First-principles data

| crystal | symmetry | case | theory | isotropic ¹⁴N hyperfine coupling a [MHz] | axial ¹⁴N hyperfine coupling b (A∥ = a + 2b) [MHz] | quadrupole coupling eQVzz/h of ¹⁴N [MHz] | net spin on the atom (in its Voronoi cell) [electrons] |
|---|---|---|---|---|---|---|---|
| β-Si3N4 | P63/m | Mg on Si's site, charge -1, spin 1/2, about Cs symmetry, nucleus: N with 3 Si at 1.72 to 1.74 Å, 2.76 Å from the atom with the most spin, mean of 2 alike | DD-PBE0 on HSE06 geometries | 0.85 | 1.29 | -2.34 | 0.018 |